Task: estimate the PBE result for the (11-20) surface of delafossite LaCuO2 [R-3m] (3.8 Å film).
Answer: computed smallest direct gap 2.412 eV

Q: What does r2SCAN+D3(BJ) give for Sb<sub>4</sub>S<sub>3</sub>Te<sub>3</sub> [P2<sub>1</sub>/m, No. 11]?
A: The computed band gap is 0.57 eV.

Q: What does BLYP give for the point defect Hf<sub>Sc</sub> (site 1 of 2) in Sc<sub>4</sub>InN<sub>5</sub> [R-3m, No. 166] (x_Hf = 25%)?
A: The computed widest gap near the Fermi level is 0.279 eV and the computed gap between filled and empty levels is 0.000 eV.

Q: What does SevenNet-0 (machine-learned potential) give for Cs2FI [R-3m]?
A: The formation energy is -2.10 eV per atom.